First-principles data

bare α-Al2O3(0001), surface Al atom (bonded to 3 O, and to N of the adsorbate; 0.5 Å above the adsorbate-free surface's top heavy atom) beside the adsorbed product of the step SiMe2(NMe2)2 → SiMe2(NMe2)* + NMe2*, coverage 0.73 per nm² | PBEsol ΔSCF on r²SCAN+rVV10 geometries (remark: its lab check passed, but had no case like this; the product may have lower forms) | EB(Al 2p3/2) − EB(substrate Al 2p3/2) -1.38 eV